Calculated properties

Compound	Symmetry	System	Theory	Remark	Result
platinum dialuminide	Fm-3m	vanadium diffusing by the vacancy mechanism, substitutional on the Al site, paired with an Al vacancy, chemical potentials limited by the elemental phases or spontaneous vacancy formation, competing compounds neglected	r2SCAN meta-GGA	this method missed its lab check; diffusion in real samples may be far faster	activation energy of diffusion with equilibrium vacancies (Pt-rich) 2.10 eV; activation energy of diffusion with equilibrium vacancies (Al-rich) 3.55 eV
β-trisilicon tetranitride	-	Si<sub>N</sub>–Ti<sub>Si</sub> center, charge +3, spin 1, on the N site with 3 Si at a mean 1.74 Å, about Cs symmetry, nucleus: Si with 3 N at 1.70 to 1.75 Å, 2.71 Å from the atom with the most spin, mean of 2 alike	HSE06 hybrid DFT	the isotropic part lacks core polarization	isotropic ²⁹Si hyperfine coupling a -9.10 MHz; axial ²⁹Si hyperfine coupling b (A∥ = a + 2b) -2.45 MHz
Sc,V-codoped polar orthorhombic HfO<sub>2</sub> (Pca2₁) with 9.38% Sc and 9.38% V on the cation sites	-	relaxed lattice parameters and positions (zero stress), one Hf<sub>26</sub>Sc<sub>3</sub>V<sub>3</sub>O<sub>64</sub> SQS, no configurational averaging	HSE06 hybrid DFT	not checked against measurements	mean optical permittivity 4.58
oxidative addition reaction Ru(CH<sub>2</sub>CHCH<sub>2</sub>)<sub>2</sub> + N<sub>2</sub>H<sub>4</sub> → Ru(CH<sub>2</sub>CHCH<sub>2</sub>)<sub>2</sub>(NH<sub>2</sub>)<sub>2</sub> in the gas phase	-	-	ωB97X-D3(BJ)	-	reaction entropy at 298 K and 1 bar -188.0 J/(mol K); zero-point contribution to the reaction enthalpy 7.6 kJ/mol
YAl<sub>3</sub>N<sub>4</sub>	Cm	Er<sub>Al</sub> center, chemically ordered alloy, 2a site, 4 N neighbors, mean bond length 1.96 Å, elemental reservoirs	rev-vdW-DF2 with HSE06 band edges	the guest's 4f shell is frozen; not checked against measurements	formation energy with Fermi level in mid gap -0.15 eV; most stable charge with Fermi level in mid gap 0.00 e
reaction Co(EtCp)2(g) + 5 HCHO(g) → Co(s) + 2 cyclo[C(CHCH3)CHCHCHCH](g) + 5 CO(g) + 6 H2(g)	-	-	rev-vdW-DF2	this method missed its lab check, putting depositions too far uphill	electronic reaction energy 4.09 eV; reaction free energy with each gas at 1 bar (200 °C) -1.51 eV; reaction free energy with each gas at 1 bar (300 °C) -2.44 eV; reaction free energy with each gas at 1 bar (400 °C) -3.38 eV
diamond cubic elemental silicon	Fd-3m	Au<sub>Si</sub>–Se<sub>Si</sub> center, charge 0, spin 1/2, about Cs symmetry, nucleus: Si with 4 Si at 2.36 to 2.37 Å, 5.9 Å from the atom with the most spin, mean of 2 alike	HSE06 hybrid DFT	sensitive to the k-mesh; the isotropic part lacks core polarization	isotropic ²⁹Si hyperfine coupling a -31.5 MHz; axial ²⁹Si hyperfine coupling b (A∥ = a + 2b) -4.42 MHz
hydroxylated wurtzite ZnO(0001), with 5.6 bridging OH per nm²	-	C atom (in C4H12InN2; bonded to 3 H and N; C-N 1.46 Å; one of 2 alike) of the adsorbed product of the step O-H* + In(NMe2)3 → O-In(NMe2)2* + HNMe2, coverage 0.92 per nm²	HSE06 ΔSCF on r2SCAN+rVV10 geometries	not checked against measurements; the slab has an unscreened polarization field; the product may have lower forms	core-level C 1s binding-energy shift (relative to C bonded to 3 H and N in gaseous In(NMe2)3) -2.19 eV
aqueous-phase scission of the tin–oxygen bond in Sn(OH)<sub>3</sub>-OSn(OH)<sub>3</sub> (a molecular model for SnO<sub>2</sub>) by H<sub>2</sub>O<sub>2</sub> (whose oxygen–oxygen bond stays intact)	-	3 extra explicit H2O, [etchant] = 1 M, incoming ligand coordinates to the metal first	LC-ωPBE-D3(BJ)/SMD//B3LYP-D4	this method missed its lab check; no saddle was found, so a constrained structure stands in for it; includes the metal's uptake of water; the metal may hold too few waters; forms with a further bridge, which can be much lower, were left out	Gibbs energy of the first transition state relative to the separated reactants (Sn-O forms, 25 °C) -55.2 kJ/mol
transition state of the gas-phase ligand exchange Ir(Me-amd)(CO)2 + Al(CH3)3 → Ir(CH3)(CO)2 + Al(Me-amd)(CH3)2	-	singlet path, step 1 of 2; Me-amd: N,N'-dimethylacetamidinate	ωB97X-D3(BJ)	-	Ir-N distance (bond that the reaction breaks) 2.13 Å; Ir-N Mayer bond order (bond that the reaction breaks) 0.64; Al-C distance (bond that the reaction breaks) 2.07 Å; Al-C Mayer bond order (bond that the reaction breaks) 0.83; Ir-C distance (bond that the reaction forms) 2.50 Å; Ir-C Mayer bond order (bond that the reaction forms) 0.23
alpha-aluminium oxide	R-3c	La<sub>Al</sub>–O<sub>i</sub> center, charge +2, spin 1, about C1 symmetry, nucleus: O with 3 Al at 1.85 to 1.95 Å and 1 La at 2.54 Å, 6.03 Å from the atom with the most spin	r2SCAN on HSE06 geometries	in a test radical the isotropic part was over 25% off the all-electron value	isotropic ¹⁷O hyperfine coupling a -9.99 MHz; axial ¹⁷O hyperfine coupling b (A∥ = a + 2b) -6.37 MHz
reaction H<sub>2</sub>O<sub>2</sub>* → 2 OH* on Rh(111) precovered with 1.9 (EtCp) per nm²	-	periodic surface cell of 1.57 square nanometres	optB88-vdW//rev-vdW-DF2	the same calculation in rev-vdW-DF2 missed its lab check on clean surfaces' barriers; the clean surface's cell may differ in width; the clean surface's value is doubtful; the top lies below the separated reactants or products	energy of the transition state less that on the clean surface, both relative to the gas -0.13 eV